{"compound": "TiAlN2 (titanium aluminum nitride)", "space_group": "I41/amd", "system": "chlorine trapped by the nitrogen vacancy, Cl surrounded by 3 Al, 3 Ti and 2 N", "method": "RPBE on rescaled r2SCAN geometries", "remark": "not checked against measurements; the small cell strains the interstitial, raising its energy", "binding energy of interstitial chlorine to the vacancy excluding ZPE (positive for attraction) [eV]": 5.67, "E_b(Cl–vacancy) for interstitial Cl (positive = bound, incl. r²SCAN ZPE) [eV]": 5.67}